First-principles data

formula & symmetry & case & functional & remark & result \\
\hline
L12 Pd$_3$Ti & Pm$\bar{3}$m, No. 221 & Ta$_{Ti}$, on 1 of 8 sublattice sites & HSE12s & doubtful & mean density of states in a window of roughly ±0.4 eV centred on E$_F$ 0.722 states/eV per atom \\
CaLaAuZn & F-43m & Ag substituting for Au, 1 in 8 & PBEsol & - & mean density of states in a window of roughly ±0.4 eV centred on E$_F$ 0.678 states/eV per atom \\
HfTa & Pm-3m & - & r2SCAN & - & mean density of states in a window of roughly ±0.4 eV centred on E$_F$ 1.628 states/eV per atom \\
monoclinic Ag$_2$PtRh$_2$Pd & C2/m, No. 12 & - & BEEF-vdW & - & heat of formation 0.1 eV per atom \\
Rh3Zn & I4/mmm & Hg substituting for Zn, 1 in 8 & r2SCAN & - & mean density of states in a window of roughly ±0.4 eV centred on E$_F$ 0.847 states/eV per atom \\
hexagonal Hf$_5$Ge$_3$N & P6$_3$/mcm, No. 193 & - & HSE06 & - & mean density of states in a window of roughly ±0.4 eV centred on E$_F$ 0.297 states/eV per atom \\
orthorhombic Sn$_5$Ag(010) surface & Cmmm, No. 65 & 22.0 Å thick layer & LDA & - & work function Φ 4.3 eV \\
NbVMo6 & P4/mmm & Zr substituting for Nb, 1 in 4 & BEEF-vdW & - & mean density of states in a window of roughly ±0.4 eV centred on E$_F$ 0.598 states/eV per atom \\
cubic ZnCuScMg & F$\bar{4}$3m, No. 216 & - & PBEsol & without LO-TO splitting & maximum zone-center phonon frequency (no LO-TO splitting) 267 1/cm \\
tetragonal Ta$_2$Ba$_3$O$_7$ & I4/mmm, No. 139 & C$_{i}^{0}$, 24-atom cell, μ$_i$ = μ$_i$(pure element) & PBEsol & - & energy of formation 2.4 eV \\
Ba2CaAu & P4/mmm & neutral Au vacancy, 32-atom cell & r²SCAN+SOC & - & mean density of states in a window of roughly ±0.4 eV centred on E$_F$ 1.030 states/eV per atom \\
orthorhombic CrLaS$_3$ & Pnma, No. 62 & - & PBEsol+U & - & largest local spin magnetic moment μ$_{spin}$ 3.251 μ_B \\